First-principles data

At the HSE06 level, the (11-20) facet of trigonal AlBNP in No. 156 (thickness t = 6.3 Å) shows an ionization potential of 5.76 eV. According to rVV10, a two-dimensional crystal of monoclinic Mo4S5Se2Te in No. 6 (2 layers thick) (remark: doubtful) has an ionization potential of 4.80 eV. At the BLYP level, the (100) facet of tetragonal Zn4O3S in No. 121 (thickness t = 7.2 Å) shows an ionization potential of 4.03 eV. According to vdW-DF2, the (110) surface of Na4GaI5 in C2/m (8.6 Å film) has an ionization potential of 5.52 eV. According to LDA, the (110) facet of tetragonal CdCN2 (cadmium cyanamide) in No. 122 (thickness t = 10.3 Å) has an ionization potential of 6.28 eV. At the HSE06 level, the (110) surface of Pb4Se3Te in P4/mmm (15.5 Å film) shows an ionization potential of 4.70 eV. At the PBEsol level, the (010) facet of monoclinic ZrCu2Rb2S4 in No. 12 (thickness t = 3.8 Å) shows an ionization potential of 3.95 eV. At the r2SCAN level, the (100) facet of tetragonal ordered GaP0.8Sb0.2 in No. 82 (thickness t = 13.2 Å) shows an ionization potential of 4.94 eV. At the r2SCAN level, the (11-20) facet of rhombohedral Al2Ga3N3P2 in No. 160 (thickness t = 6.8 Å) shows an ionization potential of 5.30 eV. According to HSE06, the (110) surface of CdS in P42/mnm (12.5 Å film) has an ionization potential of 5.04 eV. Experiment gives CdS (phase not stated) an ionisation energy of 6.7 eV (single crystal, (110) face, 1x1 surface). At the PBEsol level, the (100) surface of MgZnO2 in Pna21 (11.3 Å film) shows an ionization potential of 5.60 eV. At the HSE03 level, the (001) surface of VSiO3 in C2/c (7.4 Å film) (remark: not the ground state) shows an ionization potential of 4.39 eV. According to r2SCAN, a (100)-cut slab of NiRb2Sb2 (roughly 7 angstroms thick, using the ordered phase's crystallographic axes, outermost antimony atoms replaced by bismuth) has an ionization potential of 2.39 eV. According to SOGGA, the (001) facet of orthorhombic Lu2Te3 (lutetium(III) telluride) in No. 70 (thickness t = 12.6 Å) has an ionization potential of 4.95 eV. According to HISS, a (010)-cut slab of Fe2P2O7 (iron(II) pyrophosphate) (thickness: approx. 12 Å) (remark: doubtful) has an ionization potential of 7.01 eV. At the r2SCAN level, the (11-20) facet of rhombohedral ZnMgSSe in No. 160 (thickness t = 8.0 Å) shows an ionization potential of 6.31 eV.